DFT results

DFT (r2SCAN) gives lutetium molybdate (Lu2Mo3O12) [C2/c] a mean force-constant self-term for Lu of 193 N/m, a mean force-constant self-term for Mo of 852 N/m and a mean force-constant self-term for O of 257 N/m.

r2SCAN+rVV10 gives BeZnTe2 [P-4m2] a mean force-constant self-term for Zn of 100 N/m, a mean force-constant self-term for Be of 92 N/m and a mean force-constant self-term for Te of 136 N/m.

DFT (r2SCAN) gives In2BP3O12 [P63/m] a mean force-constant self-term for In of 284 N/m, a mean force-constant self-term for B of 673 N/m, a mean force-constant self-term for P of 1032 N/m and a mean force-constant self-term for O of 390 N/m.

DFT (r2SCAN) gives ZnGeF6 [R-3] a mean force-constant self-term for Zn of 167 N/m, a mean force-constant self-term for Ge of 591 N/m and a mean force-constant self-term for F of 162 N/m.

r2SCAN+rVV10 gives C6H8BKN4 [Cmc21] a mean force-constant self-term for K of 41 N/m, a mean force-constant self-term for B of 539 N/m, a mean force-constant self-term for C of 810 N/m, a mean force-constant self-term for N of 654 N/m and a mean force-constant self-term for H of 210 N/m.

r2SCAN+rVV10 predicts that Sc(NH3)Br3 [P-1] has a mean force-constant self-term for Sc of 160 N/m, a mean force-constant self-term for N of 799 N/m, a mean force-constant self-term for H of 263 N/m and a mean force-constant self-term for Br of 65 N/m.

DFT (r2SCAN) predicts that AuLiS [Fddd] has a mean force-constant self-term for Li of 28 N/m, a mean force-constant self-term for Au of 116 N/m and a mean force-constant self-term for S of 145 N/m.

DFT (r2SCAN) predicts that BaF4 [P21/m] has a mean force-constant self-term for Ba of 79 N/m and a mean force-constant self-term for F of 85 N/m.

DFT (r2SCAN) gives Cu2Li2TeO6 [C2/m] a mean force-constant self-term for Li of 43 N/m, a mean force-constant self-term for Cu of 222 N/m, a mean force-constant self-term for Te of 701 N/m and a mean force-constant self-term for O of 215 N/m.

DFT (r2SCAN) predicts that Tb2Te4O11 [C2/c] has a mean force-constant self-term for Tb of 214 N/m, a mean force-constant self-term for Te of 467 N/m and a mean force-constant self-term for O of 204 N/m.

DFT (r2SCAN) gives Nb4SiSe8 [R3m] a mean force-constant self-term for Nb of 236 N/m, a mean force-constant self-term for Si of 178 N/m and a mean force-constant self-term for Se of 145 N/m.

r2SCAN+rVV10 predicts that Sr3TeS2 [P-3m1] has a mean force-constant self-term for Sr of 77 N/m, a mean force-constant self-term for Te of 84 N/m and a mean force-constant self-term for S of 72 N/m.